Crystal; Symmetry; Method; Result
Nb4S8Ta; P63/mmc, #194; r²SCAN; "plasma frequency ωp 1.01 eV; rms Fermi velocity ⟨v_F²⟩^(1/2) 1.63 ×10⁵ m/s; product of resistivity and mean free path 97.7 ×10⁻¹⁶ Ω m²; min. plasma freq. 0.99 eV; maximum plasma frequency 1.06 eV; resistivity–mean free path product along the best axis 76.9 ×10⁻¹⁶ Ω m²"
CrI4V; P-1, #2; r2SCAN+U+rVV10; "effective mass of holes at an angle of 7° to [101] 0.86 m_e; effective mass of holes at an angle of 9° to [10−1] 13 m_e"
CsF6Np; R-3, #148; r2SCAN+U; enthalpy of formation -3.5 eV atom⁻¹
CaLa2N; R3m, #160; r2SCAN+rVV10; "modulus of rigidity (G) 15.8 GPa; Young's modulus (Y) 41.7 GPa; Poisson's ratio 0.32; theoretical density 4.61 g/cm^3; B 37.6 GPa; universal anisotropy 2.3"